crystal & space group & case & method & result \\
\hline
C$_{12}$H$_{12}$AgCuN$_3$O$_7$ & P-1 & - & r²SCAN+rVV10 & nearest neighbours (Ag–N) 2.08 Å \\
monoclinic K$_3$Np$_2$RbSe$_6$ & C2/m & 237Np Mössbauer spectroscopy & r²SCAN+rVV10 & isomer shift against NpAl2 (Np) 1 mm/s \\
Na$_2$ZrI$_6$ & R-3 & - & HSE06 & calculated band gap 2.64 eV \\
Ba3Sn2S7 & P21/c & - & r²SCAN+rVV10 & elastic constant (C44) 18.9 GPa; elastic constant (C55) 15.1 GPa; elastic constant (C66) 16.4 GPa; elastic constant (C15) 2.3 GPa; elastic constant (C25) -5.5 GPa; elastic constant (C35) -5.7 GPa \\
Cs$_4$NaCuO$_2$Se & P4/mmm & - & r²SCAN+rVV10 & hole mass (in the ab plane) 2.2 m_e \\
C$_{15}$H$_{14}$BrNO$_3$ & P-1 & - & r2SCAN & r2SCAN gap without the coupling 2.88 eV \\
FeNi3Ga2 & P-3m1 & - & r2SCAN & log moment slope with log volume 0.65; hydrostatic bulk modulus 182 GPa \\
Ni$_2$PdAs & Cmcm & - & r2SCAN & plasma frequency 4.37 eV; rms Fermi velocity 4.53 ×10⁵ m/s; resistivity times mean free path 12.2 ×10⁻¹⁶ Ω m²; lowest plasma frequency 3.80 eV; highest plasma frequency 5.04 eV; resistivity times mean free path along best axis 9.12 ×10⁻¹⁶ Ω m² \\
Y$_5$CoIn$_2$ & Pbam & - & r2SCAN & electrons per atom (filled shells, In 5p) 2.6; band centre from the Fermi level (filled shells, In 5p) -1.63 eV \\
FePaV$_2$O$_8$ & Cm & - & HSE06 & calculated band gap 1.90 eV \\
Eu$_3$GaO$_6$ & Cmc2$_1$ & - & r2SCAN & electrons per atom (filled shells, Eu 5d) 1.1; band centre from the valence band top (filled shells, Eu 5d) -2.95 eV; electrons per atom (filled shells, Eu 4f) 6.2; band centre from the valence band top (filled shells, Eu 4f) -1.07 eV; electrons per atom (filled shells, Ga 4s) 0.5; band centre from the valence band top (filled shells, Ga 4s) -5.76 eV \\
Mg$_4$AgZn$_2$ & R-3m & - & r2SCAN & states at the Fermi level 0.31 per eV per atom \\
GaSnBr$_5$ & Cc & - & r²SCAN+rVV10 & electrons per atom (filled shells, Ga 4s) 1.0; band centre from the valence band top (filled shells, Ga 4s) -7.68 eV; electrons per atom (filled shells, Ga 4p) 1.6; electrons per atom (filled shells, Sn 5s) 1.9; band centre from the valence band top (filled shells, Sn 5s) -4.72 eV; electrons per atom (filled shells, Sn 5p) 1.5 \\
CsTl$_2$MnBr$_5$ & I4/mcm & - & r²SCAN+U+rVV10 shifted to the HSE06 gap & refractive index at 589 nm (across c) 2.09; refractive index at 589 nm (along c) 2.05 \\
Sr$_2$InPuO$_6$ & P2$_1$/c & - & HSE06 & calculated least direct gap 2.93 eV \\
Tl$_3$MgIn$_3$Br$_8$ & R-3m & - & r²SCAN+rVV10 & electron effective mass 0.30 m_e \\